DFT results

compound, symmetry, system, functional, net spin on the atom (in its Voronoi cell) [electrons]
β-silicon nitride, -, "interstitial Pt (Pt_i), charge +1, spin 1/2, about Ci symmetry, nucleus: Si with 4 N at 1.71 to 1.77 Å, 2.82 Å from the atom with the most spin, mean of 2 alike", DD-PBE0 on HSE06 geometries, -0.002
monoclinic hafnia, P21/c, "C–C complex (C_O–C_O), charge +1, spin 1/2, on the O site with 3 Hf at a mean 2.08 Å and the O site with 3 Hf at a mean 2.08 Å, about C1 symmetry, nucleus: Hf with 6 O at 2.04 to 2.25 Å and 1 C at 2.33 Å, 3.25 Å from the atom with the most spin", r2SCAN on HSE06 geometries, 0.053